DFT results

formula	case	theory	remark	result
O_i point defect near the interface of a-HfO2 on a-InGaZn4O7	1.6 Å into the amorphous HfO2 from interface 2, bonded to 1 O at charge +2, bonded to 1 Hf + 1 In + 2 Zn at charge -2	r2SCAN	one site in one model; the defect moves or rebonds away from this site; its depth differs with its charge; the same calculation in HSE06 missed its lab check	transition level above valence band of amorphous InGaZn4O7 (+1/-1) 1.17 eV
N on O's site near the interface of amorphous Al2O3 on amorphous InGaZn4O7	0.3 Å into the amorphous Al2O3 from interface 1	TASK	one site in one model; one charge is only metastable; the glass itself may hold the carrier; includes a wider rearrangement of the stack; the same calculation in HSE06 missed its lab check	transition level above valence band of amorphous InGaZn4O7 (+3/+2) -0.13 eV